r2SCAN+rVV10 run on Si(100)-(2×1), with one H on each dimer atom, C atom (in C9H17HfN2; bonded to H, 2 C and Hf; one of 5 alike) of the adsorbed product of the step Si-H* + HfCp(NMe2)3 → Si-Hf(C5H5)(NMe2)2* + HNMe2, coverage 0.85 per nm² (remark: the product may have lower forms) finished: bond length C-H = 1.08 Å, shortest bond length C-C = 1.41 Å, longest bond length C-C = 1.42 Å, bond length C-Hf = 2.52 Å, height above the adsorbate-free surface's top heavy atom = 2.7 Å
r2SCAN+rVV10 run on (101)-oriented α-cristobalite SiO2 with a single-silanol surface concentration of 4.9 × 10¹⁴ cm⁻², C atom (in C2H5Cl3Ta; bonded to 2 H, C and Ta) of the adsorbed product of the step O-TaCl4* + BEt3 → O-TaEtCl3* + BEt2Cl (earlier: TaCl5 binds at O-H and loses Cl as HCl), coverage 0.61 per nm² (remark: the product may have lower forms) finished: bond length C-H = 1.10 Å, bond length C-C = 1.53 Å, bond length C-Ta = 2.12 Å, height above the adsorbate-free surface's top heavy atom = 2.6 Å
r2SCAN+rVV10 run on Ru(0001) with one hcp-bound O atom per four top-layer Ru atoms (2×2 periodicity), C atom (bonded to 3 H and C; one of 3 alike) of intact adsorbed tBuCOOH, coverage 0.99 per nm² finished: bond length C-H = 1.09 Å, bond length C-C = 1.53 Å, height above the adsorbate-free surface's top heavy atom = 4.4 Å
r2SCAN+rVV10 run on a-Al2O3 with OH coverage of 7.2 nm⁻², C atom (bonded to 3 H and C; one of 3 alike) of intact adsorbed tBuOH, coverage 0.90 per nm² (remark: one small patch, and a learned potential made the glass; the surface is metastable, as it has a lower form) finished: bond length C-H = 1.09 Å, bond length C-C = 1.52 Å, height above the adsorbate-free surface's top heavy atom = 0.9 Å
r2SCAN+rVV10 run on clean m-HfO2(-111), C atom (bonded to 3 H and Si; one of 6 alike) of intact adsorbed SiMe3(NHSiMe3), coverage 0.76 per nm² (remark: at best metastable, as a reacted form is lower) finished: bond length C-H = 1.09 Å, bond length C-Si = 1.87 Å, height above the adsorbate-free surface's top heavy atom = 3.5 Å